DFT results

We ran DFT (PBE) on WMo3N4 [P-3m1] (remark: doubtful: it includes the strain energy of another functional's geometry) and found that its heat of formation is -0.38 eV/atom.
When BeAl2O4 (chrysoberyl, Pnma) is measured, the formation enthalpy is -2300.8 kJ/mol (298.15 K). We ran DFT (r2SCAN) on beryllium aluminum oxide [P21/m] and found that its heat of formation is -3.16 eV/atom.
We ran DFT (PBE) on WVO4 [Cmmm] and found that its heat of formation is -2.12 eV/atom.
We ran PET-OMat-S (machine-learned potential) on Cd4MgZn3Se3Te5 [Pm] and found that its heat of formation is -0.58 eV/atom.
When GaSe (phase not stated) is measured, the formation enthalpy is -35 kcal/mol (298 K, combustion calorimetry). When γ-GaSe [R3m] is calculated with DFT-LDA (remark: doubtful: it includes the strain energy of another functional's geometry), the heat of formation is -0.53 eV/atom.
When HfZr3N4 [P-3m1] is calculated with DFT (PBEsol), the heat of formation is -1.93 eV/atom.
We ran PET-OMat-S (machine-learned potential) on GaAl5PSb4As [Pm] and found that its heat of formation is -0.24 eV/atom.
We ran DFT-LDA on Sr2HfRuO6 [P4/mmm] (remark: doubtful: it includes the strain energy of another functional's geometry) and found that its heat of formation is -3.12 eV/atom.
When TiMo3S8 [P-6m2] is calculated with r2SCAN+rVV10, the heat of formation is -1.14 eV/atom.
We ran DFT (r2SCAN) on RuNiSi2 [P21] (remark: doubtful: it includes the strain energy of another functional's geometry) and found that its heat of formation is -0.58 eV/atom.
When Ta3Nb3As2P4 [Cm] is calculated with WC (remark: doubtful: it includes the strain energy of another functional's geometry), the heat of formation is -0.92 eV/atom.
When Al5InAs5P [Cm] is calculated with DFT (PBE), the heat of formation is -0.46 eV/atom.
When GeHf3Si2N8 [Pm] is calculated with DFT (PBE), the heat of formation is -1.17 eV/atom.
We ran DFT-LDA on AuCuSn2 [P-3m1] (remark: doubtful: it includes the strain energy of another functional's geometry) and found that its heat of formation is -0.04 eV/atom.
We ran MACE-MPA-0 (machine-learned potential) on YBi3Se4 [Pm-3m] and found that its heat of formation is -0.48 eV/atom.
When LaSi2TaO8 [I-4m2] is calculated with DFT (PBE), the heat of formation is -2.85 eV/atom.